Simulation summary

When tetragonal Hf2Ru3Al (space group P4/mmm) is calculated with DFT (r2SCAN), the formation energy is -0.82 eV atom⁻¹.